Computed values

1. C (Fd3̄m), Bᵢ defect: DD-RSH-CAM (remark: a lower state may be missing; the guest may have taken a host atom's site; this method missed its lab check) transition level above valence band (+1/0) 1.48 eV, transition level below conduction band (+1/0) 4.08 eV, transition level above valence band (0/-1) 2.72 eV, transition level below conduction band (0/-1) 2.83 eV, transition level above valence band (-1/-2) 5.16 eV, transition level below conduction band (-1/-2) 0.40 eV
2. loss of neutral Mo(O₂CH) on electron ionization of gaseous Mo(O₂CH)₂ to leave a rearranged O₂CH⁺ cation and 2 free electrons: r²SCAN-D4//ωB97X-D3(BJ) (remark: not checked against measurements) thermochemical threshold energy at 0 K 12.91 eV
3. intermediate in the gas-phase exchange of ligands between HfF₄ and Al(CH₃)₃ to give Hf(CH₃)F₃ and Al(CH₃)₂F, spin singlet, original and newly formed bonds coexisting: ωB97M-V//ωB97X-D3(BJ) (remark: not checked against measurements) enthalpy at 298 K relative to the separated reactants -94.5 kJ/mol
4. aqueous Si-H hydrolysis of the SiGe model cluster Si(GeH₃)₃-H by H2O, model with 3 extra explicit waters, reacting associatively in pure water: r²SCAN-D4/SMD//B3LYP-D4 (remark: this method missed its lab check; the change with temperature is unreliable) log10 of the Eyring rate per bond in s⁻¹ (80 °C, in pure water) -6.2, log10 of the Eyring rate per bond in s⁻¹ (160 °C, in pure water) -4.3
5. bare TiN(100), reaction AlMe2(OiPr) → AlMe2* + OiPr* (AlMe2(OiPr) = isopropoxodimethylaluminium), 1.16 nm² cell: rev-vdW-DF2//r²SCAN+rVV10 (remark: not checked against measurements; a structure isn't fully relaxed) reaction energy (from the separated reactants to the adsorbed products) -1.01 eV
6. InP (F-43m) with S replacing 1.56% of the P atoms (3.1×10²⁰ cm⁻³), regular array of uncharged dopant atoms, r2SCAN+rVV10-optimized cell of the undoped host, spin-orbit effects omitted: r²SCAN (remark: the same calculation in HSE06 missed its lab check) calculated change in the band gap (undoped host with as many electrons in jellium) -0.005 eV
7. reaction Ru(CO)₂(PF₃)(g) + e⁻ → Ru(CO)(PF₃)⁻(g) + CO(g): B2GP-PLYP-D3(BJ)//ωB97X-D3(BJ) (remark: not checked against measurements) thermochemical threshold energy at 0 K 0.13 eV
8. bare Cu(111) surface, bis(ethylcyclopentadienyl)ruthenium adsorbed on a full inhibitor layer of diethyl sulfide (bound by Et2S → C4H9S* + ½ H2; 2.7 per nm²), A = 1.48 nm², P = 10 Pa: transition-state theory on optB88-vdW//r²SCAN+rVV10 (remark: not checked against measurements; with estimated vibrations) log10 of the equilibrium fractional coverage by the intact molecule, ignoring reactions (250 °C) -6.9